BLYP predicts that the (110) surface of cubic ScPdCuSn (#216) (film thickness 9.1 Å) has a density of states within about 0.2 eV of the Fermi level of 0.511 states/eV per atom.